Sc3AsSe2 [C2/c]
functional: r²SCAN
magnetic moment: 0.00 μB/atom

CaBeSn2As4 [I-4]
functional: r2SCAN+rVV10
density ρ: 4.59 g/cm^3
ΔE vs. competing phases: 177 meV per atom
cohesive energy: 3.48 eV atom⁻¹

Co3Ni7 [C2/m]
functional: r²SCAN
E_f: 0.00 eV atom⁻¹

Dy2YTaO7 [Cmcm]
functional: HSE06
density ρ: 8.13 g/cm^3
ΔE vs. competing phases: 5 meV per atom